Computed values

Cu$_{5}$In$_{3}$O$_{4}$ in C2 / GGA-PBEsol / formation energy per atom: -0.45 eV/atom
Cu$_{3}$Ag$_{3}$Sb$_{2}$ in Pmm2 / RPBE (remark: doubtful: it includes the strain energy of another functional's geometry) / formation energy per atom: 0.19 eV/atom
TiWIr3Ni3 in Pmm2 / DFT-LDA (remark: doubtful: it includes the strain energy of another functional's geometry) / formation energy per atom: -0.38 eV/atom
BaPbTi2O6 in P4/mmm / WC / formation energy per atom: -3.01 eV/atom
Sn$_{2}$AgSbBr$_{8}$ in P4mm / rev-vdW-DF2 / formation energy per atom: -0.65 eV/atom
NiCu$_{2}$Se$_{3}$ in P-6m2 / MACE-MPA-0 (machine-learned potential) / formation energy per atom: -0.10 eV/atom
Ge3Sb4 in P63/m / DFT-LDA / formation energy per atom: 0.32 eV/atom
SnAl$_{2}$PbO$_{6}$ in R32 / GGA-PBEsol (remark: doubtful: it includes the strain energy of another functional's geometry) / formation energy per atom: -2.11 eV/atom
Bi$_{2}$MnCd in P4/nmm / PW91 (remark: not the ground state; doubtful: it includes the strain energy of another functional's geometry) / formation energy per atom: 0.28 eV/atom
Ga$_{3}$Y$_{2}$N$_{5}$ in Immm / GGA-PBEsol / formation energy per atom: -0.73 eV/atom
Al$_{6}$Cu$_{6}$Lu in Immm / r²SCAN (remark: doubtful: it includes the strain energy of another functional's geometry) / formation energy per atom: -0.37 eV/atom
Ti$_{2}$N$_{2}$O in Cmc2$_{1}$ / GGA-PBE / formation energy per atom: -1.88 eV/atom